r2SCAN+D4 run on rhombohedral PtS₂ (R3̄m, no. 166) finished: D_calc = 7.18 g/cm^3, decomposition energy (negative if stable) = 7 meV/atom [lab value: PtS2 (P-3m1): density 7.66 g/cm³ (298 K)]
DFT (r2SCAN) run on FeSi-type OsSi (P2₁3, no. 198) finished: D_calc = 13.46 g/cm^3, decomposition energy (negative if stable) = -2 meV/atom, energy of cohesion = 6.77 eV atom⁻¹ [lab value: density 13.71 g/cm³ (FeSi type)]
r2SCAN+rVV10 run on monoclinic ordered CuGaTe₀.₅S₁.₅ (C2, no. 5) finished: D_calc = 5.01 g/cm^3, decomposition energy (negative if stable) = 40 meV/atom, energy of cohesion = 3.83 eV atom⁻¹
r2SCAN+rVV10 run on orthorhombic UIrGe (Pnma, no. 62) finished: D_calc = 14.82 g/cm^3, decomposition energy (negative if stable) = -98 meV/atom, energy of cohesion = 6.61 eV atom⁻¹, electronic density of states at the Fermi level N(EF) = 0.48 per eV per atom